Within TASK, near-interfacial V_O in Si₀.₇₅Ge₀.₂₅(001)/SiO₂/HfO₂ (Si₀.₇₅Ge₀.₂₅ pseudomorphic to Si) (a-SiO₂, 2.8 Å from interface 1 = upper Si₀.₇₅Ge₀.₂₅(001) surface in contact with SiO₂, 2×Si coordination) (remark: one site in one model; shallow levels aren't counted) is found to have a stable charge from the valence band maximum to the conduction band minimum of Si₀.₇₅Ge₀.₂₅ of 0.00 e.
Within TASK, interstitial O at the interface between SiO₂ and Si₀.₇₅Ge₀.₂₅(001) strained to the Si lattice (0.8 Å into the Si₀.₇₅Ge₀.₂₅ from interface 2, 2 Si neighbours at charge 0, 2 Si at charge -2) (remark: one site in one model; shallow levels aren't counted) is found to have a stable charge from the valence band maximum to the conduction band minimum of Si₀.₇₅Ge₀.₂₅ of 0.00 e.